DFT results

WC run on BaScTe2F (P4/mmm) (remark: doubtful: the gap is so narrow that the bands may be crossed or inverted) finished: computed direct band gap = 0.025 eV
r2SCAN+rVV10 run on SnReSSe3 (Pm) finished: volume per atom = 22.9 A^3/atom
DFT-PBEsol run on K5HBr4 (R-3m) finished: E_form = -1.51 eV atom⁻¹
SOGGA run on Li3NbS2Se2 (Cmm2), biaxial ε∥ = +0.8%, (100) plane finished: electron effective mass m* = 1.69 m0
DFT (LDA) run on Cr4PtPd2Ni3 (P4mm) (remark: not the ground state; doubtful) finished: largest atomic spin magnetic moment = 0.001 Bohr magnetons
HSE06+D3 run on C5H14ClN3 (P21/c) finished: distance from chlorine to the closest atom in its first coordination shell = 2.178 Å
DFT-r2SCAN run on Zr3TiO (Pm-3m) finished: computed bandgap = 0.00 eV
BLYP run on RuIrNi2Al4 (Pmm2) finished: volume per atom = 13.5 A^3/atom
DFT-PBEsol run on CrGaBr2F (P4/mmm), spins ferromagnetic finished: a = 5.240 Å, c-axis length = 3.902 Å, calculated density = 4.659 g cm⁻³, average nearest-neighbour interatomic distance = 2.482 Å
DFT (LDA) run on alpha-O (C2/m), +2% uniaxial strain along [010] (remark: doubtful: a reported test of magnetic order or of stability may not show what is said of it) finished: net spin moment = 1.00 μB/atom
SOGGA run on PbPt2S3Se3 (Cm) (remark: doubtful: it includes the strain energy of another functional's geometry) finished: E_form = -0.29 eV atom⁻¹
DFT-r2SCAN run on InGaCl6 (C2) finished: computed bandgap = 4.32 eV